Simulation summary

1. monoclinic C6H8NO3P [No. 4]: r2SCAN+rVV10 m_e* 3.00 mₑ
2. orthorhombic Cs2RhVS4 [No. 70]: r2SCAN+rVV10 energy above hull (E_hull) 69 meV per atom, cohesive energy 4.24 eV per atom, crystallographic density D_x 3.91 g cm⁻³